Computed values

With r²SCAN, we obtain for a Hf-for-Zr substitution in zirconium iridium nickel silicide (Zr2IrNi3Si4) (P-4m2) (1 in 8) a substitution energy of 0.41 eV. Calculations on the (001) surface plane of gadolinium scandium germanide (GdScGe) (I4/mmm) (15.5 Å film) with r²SCAN yield a theoretical electronic band gap of 0.00 eV. Calculations on SnAsSe3 (R3m) with rev-vdW-DF2 yield an enthalpy of formation of -0.23 eV atom⁻¹. With TM, we obtain for a Mg-for-Ta substitution in C15 V2Ta (Fd-3m) (1 in 8) a D(E) averaged from about 0.4 eV below to about 0.4 eV above EF of 1.201 states/eV per atom. Calculations on intermetallic Sc2AgGa2 (C2/m) with r²SCAN+SOC (remark: doubtful: it includes the strain energy of another functional's geometry) yield an enthalpy of formation of -0.55 eV atom⁻¹. Calculations on intermetallic AgRh3Ni3Pt2 (Cm) with r²SCAN yield an enthalpy of formation of 0.06 eV atom⁻¹. Calculations on intermetallic Fe3Pt2Ni5 (110) (P4/mmm) (3.7 Å film) with r²SCAN yield an E_surf of 2.22 J/m2. With MS-PBEl, we obtain for calcium palladium gallium germanide (Ca3PdGa3Ge2) (P-62m) a D(E) averaged from about 0.2 eV below to about 0.2 eV above EF of 0.298 states/eV per atom. Calculations on a (100) film of intermetallic Rh4Ni5 (about 8 Å thick ({110} on the underlying cubic axes), with Fe for the outermost Ni) with HSE06 yield a theoretical electronic band gap of 0.00 eV. Calculations on intermetallic Cr5Ir (110) (P4/mmm) (6.0 Å film) with GGA-PBEsol (remark: doubtful) yield a vacuum work function of 5.06 eV. With HSE06, we obtain for Pt3Au (P4/mmm) a theoretical electronic band gap of 0.00 eV. Calculations on a neutral O interstitial defect in Sn4GeSi9 (Cm) (42-atom cell) with LDA (remark: doubtful: a reported test of magnetic order or of stability may not show what is said of it) yield a D(E) averaged from about 0.4 eV below to about 0.4 eV above EF of 0.131 states/eV per atom.